crystal & symmetry & system & theory & Fermi-surface average of v$_{F}$ [10⁵ m/s] \\
\hline
ScPd3 & Pm-3m & on the lattice of LaPd3 & LDA & 3.642 \\